zirconium ruthenium silicide Zr₆RuSi₂ (P-62m, hexagonal) | LDA | formation energy from the elements -0.62 eV/atom
yttrium copper silicide YCu₂Si₂ (Fmmm, orthorhombic) | HSE12s | D(E) averaged from about 0.4 eV below to about 0.4 eV above E_F 0.182 states/eV per atom | Hill-averaged shear modulus G_H 81.31 GPa | Young's modulus E in the Hill approximation 197.2 GPa | ν_VRH 0.212 | polycrystalline longitudinal elastic wave velocity v_l 6.242 km s⁻¹ | polycrystalline shear wave velocity 3.772 km s⁻¹
Hf2Ni9Sn (P4/mmm), neutral Hf vacancy, 48-atom cell | PBEsol | average outward breathing displacement of the defect's nearest neighbours -0.083 angstrom | largest displacement magnitude among host-lattice atoms 0.088 angstrom
cesium platinum oxide Cs₃PtO₄ (I4/mmm, tetragonal) | BEEF-vdW | D(E) averaged from about 0.4 eV below to about 0.4 eV above E_F 0.959 states/eV per atom
Co2AuSi4 (R-3m), Li substituting for Au, 1 in 4 | vdW-DF-C09 | D(E) averaged from about 0.4 eV below to about 0.4 eV above E_F 0.387 states/eV per atom
MAX-phase V₂GaC, copper on the gallium site, 1 in 8 | r2SCAN | D(E) averaged from about 0.4 eV below to about 0.4 eV above E_F 0.566 states/eV per atom
hafnium zirconium titanium nitride HfZrTi₂N₄ (P4mm, tetragonal) | PBEsol | bulk elastic modulus 273 GPa
Ir₂SbAsS₂ (P2₁, monoclinic) | HSE06 | ρ 10.35 g/cm^3 | average distance from each atom to its closest neighbor 2.386 angstrom | unit cell dimension a 5.913 angstrom | b 5.914 angstrom | c-axis lattice parameter 5.922 angstrom | conventional-cell β 91.19 °
Zr-Ni-Li compound Zr₂Ni₂Li (P4/mbm, tetragonal) | r²SCAN+rVV10 (remark: doubtful: it includes the strain energy of another functional's geometry) | formation energy from the elements -0.25 eV/atom
palladium platinum sulfide PdPt₃S₄ (P4₂/m, tetragonal), bismuth on the sulfur site, 1 in 16 | PBEsol | energy of substitution 2.60 eV
Ba4MgIn (P4/mmm) | HSE03 | D(E) averaged from about 0.4 eV below to about 0.4 eV above E_F 0.912 states/eV per atom
Sr₂ZnPAs(110) surface (Cmc2₁, orthorhombic), 16.3 Å film | MVS | electron affinity (EA) 1.38 eV